r2SCAN+rVV10 gives the reaction C3H7* → H* + C3H6(g) (β-hydride elimination; the group's β H atom goes to a surface Ge atom that is two bonds from its site) at the two atoms of one dimer (Ge-C3H7 and Ge-H) on otherwise bare Si(001) 2×1 surface whose outermost layer is Ge (2.36 nm² supercell) a H-Ge distance at the transition state (a bond that the reaction forms) of 1.61 Å, a C-H distance at the transition state (a bond that the reaction breaks) of 1.97 Å, a Ge-C distance at the transition state (a bond that the reaction breaks, shorter of two) of 2.20 Å, a Ge-C distance at the transition state (a bond that the reaction breaks, longer of two) of 3.12 Å and a lower bound on the transition state's imaginary frequency of 464 cm-1.